First-principles data

Q: What does HSE06 give for the V_Si-B_Si associate in zinc blende SiC (3C polytype, charge -1, spin 1, about Cs symmetry, nucleus: C with 1 B at 1.79 Å and 3 Si at 1.88 Å, 6.25 Å from the atom with the most spin) (remark: the ground state is unsure; may be spin-contaminated)?
A: The principal ¹³C hyperfine value (smallest in size) is -15.6 MHz, the principal ¹³C hyperfine value (middle in size) is -15.7 MHz, the principal ¹³C hyperfine value (largest in size) is -20.3 MHz and the core-polarization part of the isotropic ¹³C hyperfine coupling is 1.43 MHz.

Task: estimate the HSE06 result for the Be_C-Al_C associate in cubic diamond (C) (charge +1, spin 1, about C3v symmetry, nucleus: C with 4 C at 1.53 to 1.54 Å, 2.42 Å from the atom with the most spin, mean of 6 alike).
Answer: principal ¹³C hyperfine value (smallest in size) 4.72 MHz, principal ¹³C hyperfine value (middle in size) 4.93 MHz, principal ¹³C hyperfine value (largest in size) 12.1 MHz and core-polarization part of the isotropic ¹³C hyperfine coupling -2.48 MHz